Calculated properties

[HSE06] LaY2Lu3O9 (space group Cm), neutral O vacancy (next to 2 La and 2 Lu), 30-atom cell: mean radial displacement of the defect's first coordination shell (positive outward) = 0.021 Å, largest displacement magnitude among host-lattice atoms = 0.116 Å
[r²SCAN] PtCu4Ga (10-10) (space group P-3m1, No. 164), 7.2 Å film: work function Φ = 4.86 eV